- Ta3Pd (space group Cmmm, #65), at 4 GPa: r2SCAN density of states within about 0.2 eV of the Fermi energy 0.906 states/eV per atom, avg. Fermi velocity vF 4.193 10⁵ m/s
- HfNiSi3 (space group Cmmm, #65): r2SCAN+rVV10 formation enthalpy -0.56 eV atom⁻¹